{"compound": "pristine RuAl(110)", "system": "surface Al atom (bonded to 6 Ru and 3 Al, and to Ti of the adsorbate; 0.1 Å below the adsorbate-free surface's top heavy atom; one of 2 alike) beside reacted TiBr4 (split into Br3Ti (on Al and Ru) and Br (on Ru)), surface coverage 1.00 nm⁻²", "method": "r²SCAN+rVV10", "remark": "other products may be lower", "distance from Al to its nearest bonded Ru neighbour [Å]": 2.50, "d_max(Al–Ru) [Å]": 2.62, "Al-Al bond length (min) [Å]": 2.89, "upper end of the Al–Al bond-length range [Å]": 2.97, "aluminum–titanium bond distance to the adsorbate [Å]": 3.13}